| Compound | Symmetry | Functional | Result |
|---|---|---|---|
| NaIrS2 | R-3m | r2SCAN meta-GGA | calculated density 6.53 g/cm3; E_compound − E_competing phases 16 meV/atom; cohesive energy E_c 4.38 eV per atom |
| CoGeAs | Pmn21 | r2SCAN meta-GGA | calculated density 7.60 g/cm3; E_compound − E_competing phases 70 meV/atom; cohesive energy E_c 3.93 eV per atom; total DOS at the Fermi energy 0.30 per eV per atom |
| La2Ru2Al | Cmce | r2SCAN meta-GGA | calculated density 7.60 g/cm3; E_compound − E_competing phases 30 meV/atom; cohesive energy E_c 5.26 eV per atom; total DOS at the Fermi energy 0.58 per eV per atom |
| KRh2ZnAs | I4/mmm | r2SCAN+rVV10 | calculated density 6.65 g/cm3; cohesive energy E_c 3.95 eV per atom; total DOS at the Fermi energy 0.62 per eV per atom |